First-principles data

- BiSbO$_3$ in Pna2$_1$, +3% uniaxial strain along [100]: PBEsol static dielectric constant 28
- BaSrMgAs$_2$ in Cmc2$_1$: SG4 (remark: doubtful) static dielectric constant 17
- Mg$_3$BeSe$_4$ in P-43m: PBEsol static dielectric constant 8
- ordered Cs$_{0.5}$Rb$_{0.5}$SiH$_2$ in P1: PBEsol static dielectric constant 6